DFT results

When Ca5Pd4Ag(110) surface in P4/mmm (film 7.4 angstroms in thickness) is calculated with DFT-PBEsol, the electronic DOS in a window of about ±0.2 eV centered on the Fermi energy is 0.368 states/eV per atom.
When the point defect Sr_Ca (next to 4 Ca and 12 Pt) in Ca3LaPt8 in Cm (1 out of 9) is calculated with r2SCAN+SOC (remark: doubtful: it includes the strain energy of another functional's geometry), the ΔE_sub is 0.31 eV.
When a 2D slab of TiV2Se6 in C2/m (2 ML) is calculated with rVV10, the WF is 5.37 eV.
When Ta substituting for Mo (15-fold site) in Mo3NiB3 in Cmcm (1 in 18) is calculated with r2SCAN+rVV10, the ΔE_sub is -0.77 eV.
When Ru2Ni2Cu3(11-20) surface in R3m (film 3.9 angstroms in thickness) is calculated with DFT-PBEsol, the ⟨d_NN⟩ is 2.391 Å, the film thickness t from the outermost nuclear positions is 2.424 Å and the shortest interatomic distance d_min is 2.299 Å.
When the point defect Re_Ta (site 2 of 2) in 4Hb-tantalum diselenide (1 out of 12) is calculated with rVV10, the ΔE_sub is 1.07 eV.
When NaMg2AlSe3S in Cm is calculated with DFT-PBEsol, the mean nearest-neighbour (NN) distance of sulfur for a coordination number of 4 is 2.478 Å and the mean nearest-neighbour (NN) distance of selenium for a coordination number of 4 is 2.593 Å.
We ran DFT-r2SCAN on TaNb3AsP3 in Cm and found that its electronic DOS in a window of about ±0.4 eV centered on the Fermi energy is 0.213 states/eV per atom.
We ran r2SCAN+D3(BJ) on the (100) surface of Rb2PdH4 in P42/mnm (8.7 Å film) and found that its theoretical band gap is 3.19 eV.
We ran SevenNet-0 (machine-learned potential) on K3H2F in P-3m1 and found that its atomic volume is 21.8 Å³/atom.
We ran r2SCAN+D3(BJ)-ATM on the (010) surface of CuP4 in P21/c (4.8 Å film) and found that its electronic DOS in a window of about ±0.2 eV centered on the Fermi energy is 0.420 states/eV per atom.
We ran TASK on orthorhombic CV2(001) surface (film 5.0 angstroms in thickness) and found that its WF is 2.85 eV.